First-principles data

crystal  symmetry  case  functional  remark  theoretical E_g [eV]  expt.
ZrNb2MoS8  Pmm2  -  HSE06+D3(BJ)  -  0.00  -
Y3Sc5C2N2S4  Cm  -  HSE06  -  0.00  -
Sr3Al2Sn2(100) slab  Immm  film thickness 8.9 Å  r2SCAN  -  0.00  -
CsPb2F5(100) slab  I4/mmm  film thickness 11.8 Å  PBEsol  doubtful: the cell's symmetry or starting geometry may have kept it from a lower structure  3.32  -
TaWMo2Ru2Pt2  Cmmm  -  HISS  -  0.00  -
LaSb2  P4/nmm  (100) surface, 9.0 Å film  N12  -  0.00  bulk LaSb2 (Cmce): band gap = 0 eV (a metal, no gap)
Ti2MoAl8Ni  P3m1  -  HSE06  -  0.00  -
ZrTiNi2InSb  Fdd2  -  HSEsol  -  0.57  -